Calculated properties

compound & case & method & remark & smallest bond length d(Si–I) [Å] & max. Si-I bond distance [Å] & z coordinate relative to the highest non-hydrogen atom of the slab without adsorbate [Å] \\
\hline
clean (100) surface of silicon with p(2×2) ordering of buckled dimers & Si atom (bonded to 4 I) of intact adsorbed SiI4, areal coverage of 0.85 per square nanometer & r²SCAN+rVV10 & at best metastable, as a reacted form is lower & 2.44 & 2.55 & 3.1 \\